First-principles data

Calculations on CrTc9As19Te (space group Pm) with r²SCAN+rVV10 yield a largest atomic moment of 2.21 μB, a magnetisation of 0.13 T, a size of the spin polarisation at Fermi level of 57 % and a lead of parallel spins over the best other order of -16 meV per magnetic atom. Calculations on NbOs (space group P4/mmm) with r2SCAN yield a density of 14.66 g/cm³, an energy above competing phases of 77 meV/atom, a cohesive energy of 7.45 eV/atom and a states at Fermi level of 0.97 per eV per atom.